crystal & space group & functional & result \\
\hline
V3N2 & R-3c & DFT-r2SCAN & bulk elastic modulus 300 GPa \\
triclinic NdBO3 & - & DFT-r2SCAN & ρ_calc 5.52 g/cm³; E_compound − E_competing phases 6 meV per atom \\